MgScY (P4/nmm, #129); r2SCAN; a-axis lattice constant: 3.394 Å; lattice parameter c: 13.98 Å; theoretical density: 3.263 g cm⁻³; average nearest-neighbor distance: 3.260 Å; shortest interatomic distance: 3.107 Å
Al9CuMoW (P312, #149), Sn_Al (site 4 of 4), 1 in 27; r2SCAN; a-axis lattice constant: 4.891 Å; lattice parameter c: 8.734 Å; mean distance between the dopant and its 12 nearest neighbours: 2.858 Å; atomic volume change ΔΩ/Ω0: 1.455 %
Hg3SSe2 (Cm, #8), Zn_Hg (next to 1 S and 3 Se), 1 in 18; r2SCAN; a-axis lattice constant: 7.418 Å; length of lattice vector b: 12.86 Å; lattice parameter c: 7.031 Å; mean distance between the dopant and its 4 nearest neighbours: 2.454 Å; atomic volume change ΔΩ/Ω0: -1.476 %
orthorhombic magnesium metasilicate perovskite, Mo_Mg, 1 in 8; HSE06; a-axis lattice constant: 4.968 Å; length of lattice vector b: 6.984 Å; lattice parameter c: 4.847 Å; mean distance between the dopant and its 8 nearest neighbours: 2.250 Å; atomic volume change ΔΩ/Ω0: 4.027 %